Calculated properties

The reaction Ni* + 2 F* + 2 HBr(g) → Ni vacancy + NiBr2(g) + 2 HF(g) at a top Ni atom (originally bonded to 5 F) on NiF2(110) (1.20 nm² cell) was studied in ωB97M-V//r2SCAN+rVV10 (remark: r2SCAN+rVV10 missed its lab check on which materials etch), where its total reaction energy per atom removed equals 4.25 eV. C on the Mo site (C(Mo)) in molybdenite (MoS2) (P6_3/mmc) was studied in DD-RSH-CAM, where its classical barrier height E_b for radiationless electron capture at defect charge 0 equals 2.25 eV. the gas-phase abstraction Mo(PhMe)2 + CH3 → Mo(cyclo[C(CH2)CHCHCHCHCH])(PhMe) + CH4 was studied in ωB97M-V//ωB97X-D3(BJ), where its Eckart tunneling coefficient of the highest-lying transition state at 100 °C equals 14, its Eckart tunneling coefficient of the highest-lying transition state at 200 °C equals 4.5, its Eckart tunneling coefficient of the highest-lying transition state at 300 °C equals 2.7 and its Eckart tunneling coefficient of the highest-lying transition state at 400 °C equals 2. Within r2SCAN, the 102 O atoms in a-In–Ga–Zn–O with cation ratio In:Ga:Zn = 2:3:1 (defect-free, melt-quenched sample 7) (remark: such values missed their lab check; a learned potential made the glass) is found to have an overall mean magnitude of the ¹⁷O NMR quadrupolar coupling C_Q of 4.23 MHz, a mean absolute ¹⁷O quadrupolar coupling constant C_Q over the 3 sites coordinated by 2 metal atoms of 4.98 MHz, a mean absolute ¹⁷O quadrupolar coupling constant C_Q over the 69 sites coordinated by 3 metal atoms of 4.83 MHz and a mean absolute ¹⁷O quadrupolar coupling constant C_Q over the 30 sites coordinated by 4 metal atoms of 2.80 MHz. Within RPBE on r2SCAN geometries, Ga diffusing by the vacancy mechanism in OsAl (Pm-3m) (Os-substitutional, in a pair with V_Os, rich limits at Δμ_i = 0 or zero vacancy formation energy, whichever is reached first, without other compounds) (remark: the same calculation in r2SCAN missed its lab check; an upper bound; diffusion in real samples may be far faster) is found to have a diffusion activation energy at the equilibrium vacancy concentration under Os-rich conditions of 3.90 eV and a diffusion activation energy at the equilibrium vacancy concentration under Al-rich conditions of 3.18 eV. Within r2SCAN, the Al–Nb complex (Al(Hf)–Nb(Hf)) in monoclinic HfO2 (charge 0, atom: Nb with 7 O at 1.93 to 2.31 Å, part of the defect) is found to have a net Bader charge on Nb in the ground state of 2.82 e. Within r2SCAN ΔSCF on r2SCAN+rVV10 geometries, a surface O atom (bonded to 2 Al, and to Al of the adsorbate; accepting an H bond from O; level with the adsorbate-free surface's top heavy atom) beside the adsorbed product of the step O-H* + AlMe3 → O-AlMe2* + CH4 on hydroxylated α-Al2O3(0001), with 15.3 bridging OH per nm² (coverage 0.73 per nm²) (remark: its lab check passed, but had no case like this; the product may have lower forms) is found to have an oxygen 1s core-electron binding energy shift (ΔCEBE) from the same level in the substrate of -0.11 eV and an initial-state contribution to the O 1s core-level shift relative to the substrate peak of -0.41 eV. Co on the Si site (Co(Si)) in beta-SiC (total spin moment of 3 μB in the 0 charge state and 4 μB in the -1 charge state, with a metastable structure in the 0 charge state) was studied in HSE06 + one-dimensional multiphonon theory (remark: the spin is unsure; from an extrapolated curve; other routes probably dominate; such values missed their lab check badly, and real capture can be far faster), where its direct non-radiative multiphonon capture cross-section for holes at room temperature, defect initially in charge state -1 equals 9.4e-17 cm², its direct non-radiative multiphonon capture cross-section for holes at 150 K, defect initially in charge state -1 equals 1.4e-16 cm², its direct non-radiative multiphonon capture cross-section for holes at 450 K, defect initially in charge state -1 equals 1e-16 cm², its C_p (300 K, direct multiphonon capture, defect charge q = -1 before capture) equals 8.4e-10 cm³/s and its thermal activation energy of σ_p near 300 K, hole capture by the defect in charge state -1 equals 0.00 eV. Within rev-vdW-DF2, an ordered monolayer of the amine C8H19N (R-NH2 → RNH2*, R = octyl) on clean wurtzite ZnO(10-10) slab (coverage 3.98 molecules nm⁻², 2 per surface cell) is found to have a number of gauche defects in the chains of 0 per cell, a mean count of surface attachment bonds of 1 per molecule and a mean bond length between adsorbate N and surface Zn of 2.08 angstrom. Within rev-vdW-DF2, an ordered monolayer of the thiol C11H22S (R-SH → RS* + H*, R = undec-10-enyl, H* on a surface anion) on bare SnO2(110) in the rutile structure (coverage 3.11 molecules nm⁻², 2 per surface cell) (remark: sensitive to the slab's thickness) is found to have a number of gauche defects in the chains of 0 per cell, a mean count of surface attachment bonds of 1 per molecule and a mean bond length between adsorbate S and surface Sn of 2.51 angstrom. The O atom (of those within 4 Å) whose 1s level changes most at an O vacancy (charge 0) in a-InGaZnO4 model prepared by cooling at 270 K/ps was studied in r2SCAN with a full core hole (remark: such values missed their lab check; a learned potential made the glass; some sites may ionize in a larger cell; some sites aren't minima in HSE06; some sites include a lasting rearrangement of the glass), where its spread (1 s.d.) of the shift in the centre of gravity of the O K-edge absorption among 32 sites equals 0.20 eV, its ⟨ΔE_centroid⟩ (O K-edge XAS, same atom with defect minus without, mean over the 3 sites bonded to 2 Ga and 1 Zn) equals 0.15 eV, its mean change in the first moment of the O K-edge absorption spectrum of each atom on introducing the defect, over the 3 O atoms bonded to 2 In, 1 Ga and 1 Zn equals 0.02 eV, its ⟨ΔE_centroid⟩ (O K-edge XAS, same atom with defect minus without, mean over the 3 sites bonded to 2 In and 2 Zn) equals -0.01 eV, its O K-edge NEXAFS centroid shift from the defect-free reference at the same atom, averaged over 4 sites with 3 In nearest neighbors equals -0.04 eV and its mean change in the first moment of the O K-edge absorption spectrum of each atom on introducing the defect, over the 3 O atoms bonded to 1 In, 1 Ga and 1 Zn equals -0.08 eV. the reaction Al(CH3)2BrCl* + ZrBr3* → Zr(CH3)Br3* + Al(CH3)BrCl* on D0₂₃-structured ZrAl3(110) with Al termination was studied in rev-vdW-DF2 (remark: this method missed its lab check; further bonds break past the saddle), where its barrier height from the separately adsorbed reactants equals 1.36 eV. An O atom (bonded to 1 In and 2 Ga; 3.01 Å from the defect) at an O vacancy holding one H (charge +1; as H on metal; the missing O was bonded to 2 Ga; nearest metals Ga at 1.8 Å, Ga at 2.4 Å, Zn at 2.7 Å, Ga at 2.9 Å and Zn at 3.0 Å) in amorphous In-Ga-Zn oxide (In:Ga:Zn = 1:4:1) was studied in r2SCAN (remark: not checked against measurements; a learned potential made the glass; without the cell's charged background, about 0.2 eV higher per unit of positive charge; with the core hole its sign may differ), where its initial-state ΔBE(O 1s) vs. the O mean in the defect-free film equals -0.13 eV and its initial-state O 1s core-level binding energy shift relative to the same atom in the defect-free structure equals 0.03 eV. Within r2SCAN, Cu substituting for Al at the Σ5 (210)[001] symmetric tilt grain boundary in NiAl with the CsCl structure (solute swapped for an Al atom 2.1 Å from the plane of the boundary, one per 0.73 nm² of boundary area) (remark: not checked against measurements) is found to have a ΔE_seg from a substitutional site in bulk NiAl (negative = attractive) of 0.11 eV. Within optB88-vdW on rev-vdW-DF2 geometries, an ordered monolayer of the thiol C4H10S (R-SH → RS* + ½ H2, R = butyl) on adsorbate-free Al(111) surface (coverage 4.15 molecules nm⁻², 2 per surface cell) (remark: not checked against measurements; noisy by about 0.05 eV) is found to have a bare-substrate work function of 4.21 eV. Within RPBE//r2SCAN+rVV10, the reaction N-H* + As(NMe2)3 → N-As(NMe2)2* + HNMe2 (first ligand exchange) on β-Si3N4(0001) with 6.0 NH2 and 6.0 NH per nm² (1.50 nm² cell) (remark: not checked against measurements; includes a rearrangement after desorption) is found to have a desorption energy of the gas-phase product of -1.74 eV. Within r2SCAN, heavily carbon-doped AlP (F-43m, 1.5×10²¹ dopant atoms/cm³ on 6.25% of the aluminum sites) (periodically repeated neutral dopants, lattice constants fixed at the undoped r2SCAN values, no SOC) (remark: not checked against measurements) is found to have a C contribution to the conduction band minimum of 4.8 % and an exchange splitting of the conduction band minimum (minority minus majority spin) of 0.045 eV. Within PBE0-D3(BJ)//ωB97X-D3(BJ), the gas-phase ion-pair formation e⁻ + Co(CO)2(NO)(NCMe) → Co(CO)(NO)(NCMe)⁻ (rearranged) + CO⁺ + e⁻ (NCMe: acetonitrile) (remark: not checked against measurements; the double hybrid and the other functionals disagree) is found to have a thermochemical threshold E_th(0 K) of 14.19 eV. Within r2SCAN, a near-interface H interstitial at coherently strained Al0.5Ga0.5N on GaN(0001) (GaN side of interface 1 ((0001) Ga face, adjoining Al0.5Ga0.5N), distance 2.7 Å, bonded neighbors 1 N for charge +1 and 3 Ga for charge -1) (remark: one site in one model; one charge is only metastable; the same calculation in HSE06 missed its lab check) is found to have a (+1/0) charge transition level above the VBM of GaN of 3.02 eV. Within HISS, Re on Mg's site in MgO (Fm-3m) (net spin 1 μB at charge 0 and 0 μB at charge -1) (remark: such values missed their lab check) is found to have a ΔE_rel at q = 0, initial geometry q = -1 of 1.23 eV, a Huang–Rhys factor in charge state 0, starting from the geometry of charge state -1 of 16, an effective mode energy in charge state 0, one-dimensional 0/-1 configuration coordinate of 75 meV, a ΔE_rel at q = -1, initial geometry q = 0 of 1.25 eV, a Huang–Rhys factor in charge state -1, starting from the geometry of charge state 0 of 16 and an effective mode energy in charge state -1, one-dimensional 0/-1 configuration coordinate of 73 meV. Within LAK on r2SCAN geometries, selenium-doped In2O3 (Ia-3) with [Se_O] = 1.9×10²¹ cm⁻³ (4.17% of that sublattice) (periodically repeated neutral dopants, lattice constants fixed at the undoped r2SCAN values, no SOC) (remark: not checked against measurements) is found to have a number of mobile carriers per dopant in the bands of the host of 0.00. Randomly placed Cu atoms on Ru sites in Ru (P6_3/mmc) (6.2 defects per 100 lattice sites) was studied in PBEsol, where its shortest Cu–Cu distance equals 2.59 angstrom, its shortest Cu–Ru distance equals 2.59 angstrom and its shortest Ru–Ru distance equals 2.57 angstrom. An ordered monolayer of the thiol C7H8S (R-SH → RS* + ½ H2, R = benzyl) on bare RuAl(110) (3.99 molecules per nm², 2 per cell) was studied in BEEF-vdW on rev-vdW-DF2 geometries (remark: this kind of calculation missed its lab check; r2SCAN+rVV10's magnetism here may be an artefact; such changes were mostly too negative), where its ΔWF upon coating equals -0.99 eV. Li on Ga's site next to N on O's site in β-Ga2O3 (C2/m) (charge +3, on the O site with 3 Ga at 1.84 to 1.94 Å and the Ga site with 4 O at 1.84 to 1.87 Å) was studied in r2SCAN, where its average partial charge from Bader analysis of 2 oxygen atoms 3.5 Å away from the defect center equals -1.29 e, its O Bader charge (one atom, 3.7 Å from the defect center) equals -1.29 e, its Ga Bader charge (one atom, 3.7 Å from the defect center) equals 1.95 e and its O Bader charge (one atom, 4.1 Å from the defect center) equals -1.29 e. Within PBEsol on r2SCAN+rVV10 geometries, a shorted capacitor of polar (Pca21) Hf0.5Zr0.5O2 (001) between Mo(110) electrodes (8 cation planes thick, ordered alloy, bcc Mo strained to fit the film, abrupt single-domain model, polarization counted from cubic fluorite, polarized from bottom to top, with one added H atom between cation planes 7 and 8 from the bottom, one per 79 Å², neutral cell) (remark: not checked against measurements) is found to have a ΔE_f(added H), H2 reference at 0 K, uncorrected of 0.05 eV. The etch step (*O)2Si(OH)2 + HF(g) + MeOH(g) → (*O)2SiF(OH) + CH3OH(g) + H2O(g) (HF replacing OH, with MeOH as the proton's relay) on hydroxylated low-quartz SiO2(0001) with 9.7 geminal Si-OH per nm² (cell area 1.44 nm²) was studied in rev-vdW-DF2//r2SCAN+rVV10 (remark: r2SCAN+rVV10 missed its lab check on barriers), where its E_a from the adsorbed state equals 0.72 eV, its apparent activation barrier relative to the separated reactants equals -0.40 eV, its reverse barrier from the adsorbed products equals 0.57 eV and its overall activation barrier including product desorption (maximum energy increase from any state to a subsequent one) equals 1.14 eV. Within ωB97M-V/SMD//B3LYP-D4, H2O, assisted by NH3, cleaving the Si-Si bond of Si(OH)2-Si in water on an edge of a ten-atom silicon cluster capped with H modelling a (100) surface (3 extra explicit H2O, [etchant] = 1 M, associative pathway) (remark: this method missed its lab check) is found to have a gas-phase electronic energy component of the Gibbs free energy of activation at 25 °C of -28.3 kJ/mol, a continuum solvation component of the Gibbs free energy barrier at 25 °C of 7.8 kJ/mol, a ZPE contribution to ΔG‡ at 25 °C of 5.6 kJ/mol, a thermal enthalpy correction to ΔG‡ (excluding ZPE) at 25 °C of -3.5 kJ/mol and an entropic component of the activation free energy (−TΔS, 25 °C) of 65.1 kJ/mol. Within BEEF-vdW on rev-vdW-DF2 geometries, an ordered monolayer of the amine C10H6F17N (R-NH2 → RNH2*, R = 1H,1H,2H,2H-perfluorodecyl) on bare Cu(110) (3.19 molecules per nm², 2 per cell) (remark: not checked against measurements) is found to have a bare-substrate work function of 4.66 eV. gaseous PtHMe(cod) (name: (1,5-cyclooctadiene)hydrido(methyl)platinum) was studied in ωB97M-V without VV10//ωB97X-D3(BJ), where its electric dipole moment equals 4.06 D. a 2-atom Mg cluster on monolayer MoTe2 (unreacted with the surface) was studied in r2SCAN+rVV10 (remark: this method missed its lab check), where its heaped or upright minus flat-lying energy difference equals 0.29 eV. An N atom (in NH3, which has no bond to the surface; bonded to 3 H; accepting an H bond from N, donating an H bond to N) of reacted NH2 (turned into NH3 (with H from the slab, with no bond to the surface)) on NH-terminated TiN(111) (1 ML of NH on the sites of the next N layer) (at a coverage of 1.08/nm²) was studied in RPBE ΔSCF on r2SCAN+rVV10 geometries (remark: not checked against measurements; an idealized termination; other products may be lower; a charge-transfer final state, so the main line may lie higher), where its E_B(N 1s) + Φ(adsorbate-free surface) − E_B(N 1s of N bonded to 3 H in gas-phase NH3) equals -3.46 eV. A free-standing 0.85 nm diameter [001] nanowire of Ta2Si (I4/mcm) (wire stoichiometry Ta12Si6, 18 atoms in the 1D unit cell) was studied in PBEsol on rescaled r2SCAN geometries (remark: functionals differ widely on its moments), where its density of states at the Fermi level equals 0.710 states/(eV atom).